| formula | space group | method | energy at which direct absorption first reaches 1 per micrometre [eV] | calculated absorption onset energy minus bandgap [eV] | energy at which direct absorption first reaches 10 per micrometre [eV] | α_dir(589 nm) [per μm] | η_max of an ideal 0.5 μm thick solar cell (direct transitions only) [%] |
|---|---|---|---|---|---|---|---|
| C6H8BaO10S2 | P-1 | r2SCAN+rVV10 shifted to the HSE06 gap | 4.39 | 0.06 | 4.57 | 0.00 | 0.0 |